At the r2SCAN+rVV10 level, GeSe [Cmcm] shows a magnetic moment of 0.00 Bohr magnetons per atom.

At the r2SCAN+rVV10 level, CdGa2SnAs4 [I-4] shows a magnetic moment of 0.00 Bohr magnetons per atom.

At the r2SCAN+rVV10 level, Hg7Cd8TaSe8S8 [P1] (remark: the magnetic order is undecided) shows a magnetic moment of 0.00 Bohr magnetons per atom.

At the hybrid DFT (HSE06) level, Mg2In2Se2S3 [P-3m1] shows a magnetic moment of 0.00 Bohr magnetons per atom.

According to r2SCAN+rVV10, Ba4DyO(BO3)3 [Cm] (remark: 4f moments left out) has a magnetic moment of 0.00 Bohr magnetons per atom.

According to r2SCAN+rVV10, CdSb2 [P-3m1] has a magnetic moment of 0.00 Bohr magnetons per atom.

According to r2SCAN+rVV10, LiTcSn4 [I4/mcm] has a magnetic moment of 0.00 Bohr magnetons per atom.

According to DFT (r2SCAN), Sc6Ni16Si7 G-phase (remark: the magnetic order is undecided) has a magnetic moment of 0.03 Bohr magnetons per atom.

According to hybrid DFT (HSE06), Sr(VO)2(PO4)2 [Fdd2] (remark: the magnetic order is undecided) has a magnetic moment of 0.13 Bohr magnetons per atom.

According to r2SCAN+rVV10, Cs2K2OCl2 [I4/mmm] has a magnetic moment of 0.00 Bohr magnetons per atom.

At the DFT (r2SCAN) level, olivine-type Ca2SnS4 shows a magnetic moment of 0.00 Bohr magnetons per atom.

At the hybrid DFT (HSE06) level, K2Mo2O7 [P-1] shows a magnetic moment of 0.00 Bohr magnetons per atom.